## Sc3RuC4 in Immm, (100) surface, 8.2 Å film
r2SCAN results
surface energy σ: 2.27 J/m2

## NaHg in Cmcm, (001) surface, 8.0 Å film
PBE results
surface energy σ: 0.26 J/m2

## L10 PtZn(1 1 0) in P4/mmm, 6.1 Å slab
LDA results
remark: doubtful: it includes the strain energy of another functional's geometry
surface energy σ: 2.31 J/m2

## FeCu in P4/mmm, (110) surface, 3.5 Å film
EAM (force field) results
surface energy σ: 1.55 J/m2